DFT results

| Crystal | Case | Method | Coherence fraction κ_C/κ_L at 300 K (HSE06 phonon BTE, one element's mass changed) [%] | Four-phonon scattering fraction for heat-carrying phonons at 300 K (BTE, HSE06, one element's mass changed) [%] | Phonon mean free path at 50% cumulative lattice thermal conductivity at 300 K (BTE, HSE06, one element's mass changed) [nm] | a-axis lattice thermal conductivity at 300 K (BTE, HSE06, atomic mass of one element modified) [W m⁻¹ K⁻¹] | Lattice thermal conductivity along the b axis at 300 K from the Boltzmann transport equation in HSE06 with the atomic mass of one element changed [W m⁻¹ K⁻¹] | κ_lat,c (300 K, BTE, HSE06, mass substitution on one element) [W m⁻¹ K⁻¹] |
|---|---|---|---|---|---|---|---|---|
| ilmenite-type magnesium metastannate | temperature: 300, mass of: Mg, mass: 65.4 | Boltzmann equation in the hybrid HSE06, with Mg's mass set to 65.4 | 2.45 | 5.3 | 83.7 | 11.67 | 11.67 | 10.57 |